DFT results

hybrid DFT (HSE06) run on SrPdAuGe2 (No. 22) finished: density of states within about 0.4 eV of the Fermi level = 0.359 states/eV per atom, highest zone-centre vibration of the computed cell = 206.1 cm⁻¹
r²SCAN+D3(BJ) run on ZrTi3Te8 (No. 166), ε = -1.5% along [1-100], all other strain components zero finished: density of states within about 0.4 eV of the Fermi level = 0.391 states/eV per atom, energy relative to the unstrained cell = 1.285 meV/atom, uniaxial stress, positive in tension = -1.053 GPa
hybrid DFT (HSE06) run on La2CuAuZn4Sn2 (Amm2) finished: density of states within about 0.4 eV of the Fermi level = 0.335 states/eV per atom, highest zone-centre vibration of the computed cell = 217.1 cm⁻¹
DFT (r2SCAN) run on Ti4FeZn (No. 123) finished: density of states within about 0.4 eV of the Fermi level = 0.730 states/eV per atom
hybrid DFT (HSE06) run on TiAu2 (No. 139) finished: density of states within about 0.4 eV of the Fermi level = 0.319 states/eV per atom, spin polarisation near the Fermi level = 30.30 %, largest spin moment on one atom = 0.724 μB
vdW-DF-cx run on BaSrMn2Sn2Sb2 (No. 38) finished: density of states within about 0.4 eV of the Fermi level = 0.647 states/eV per atom, spin polarisation near the Fermi level = -26.32 %, largest spin moment on one atom = 3.863 μB
optB88-vdW run on TaNbMo8 (No. 2) finished: density of states within about 0.4 eV of the Fermi level = 0.550 states/eV per atom
DFT-LDA run on Nb3Ru (No. 123) finished: density of states within about 0.4 eV of the Fermi level = 0.724 states/eV per atom
DFT (r2SCAN) run on GaIn3As4 (No. 10) finished: density of states within about 0.4 eV of the Fermi level = 0.384 states/eV per atom, highest zone-centre vibration of the computed cell = 192.2 cm⁻¹
hybrid DFT (HSE06) run on Ti4Ta3VMn2 (No. 38) (remark: doubtful: it relaxed to a cell whose proportions differ from the given one's by over 8%) finished: density of states within about 0.4 eV of the Fermi level = 0.663 states/eV per atom, energy of mixing from Ti2V2Mn and Ti2Ta2Mn in the I4/mmm structure = 47.91 meV/atom
DFT (r2SCAN) run on TiNi2Al3 (No. 123) finished: density of states within about 0.4 eV of the Fermi level = 0.530 states/eV per atom
DFT-LDA run on Ta2Mn (No. 140) finished: density of states within about 0.4 eV of the Fermi level = 1.308 states/eV per atom, largest spin moment on one atom = 0.000 μB
BEEF-vdW run on PtSSe (No. 156), at a pressure of 2 GPa finished: density of states within about 0.4 eV of the Fermi level = 0.227 states/eV per atom
SCAN+rVV10 run on NbS2 (C2/m) finished: density of states within about 0.4 eV of the Fermi level = 0.509 states/eV per atom
DFT-LDA run on YMgB4 (No. 191), (2,2) superlattice finished: density of states within about 0.4 eV of the Fermi level = 0.312 states/eV per atom
DFT-LDA run on Nb2VMo (C2) finished: density of states within about 0.4 eV of the Fermi level = 1.095 states/eV per atom